compound & system & theory & remark & energy of the molecule beside the bond before it reacts (relative to the free gas and the empty glass) [eV] \\
\hline
methylated silica glass (SiCOH) with equal numbers of methyl groups and Si atoms (simulation cell Si22C22O33H66) & reaction Si-CH3 + HCl → Si-Cl + CH4 of one molecule with one Si-CH3 bond, at one 1.84 Å bond picked as typical, with the attacked Si bonded to 3 O and 1 C, and the leaving C to 3 H and 1 Si at angles of 110°, 111° and 112° to the bond & PBE0-D3(BJ) on r²SCAN+rVV10 geometries & not checked against measurements; the glass is a bond-switching model & -0.41 \\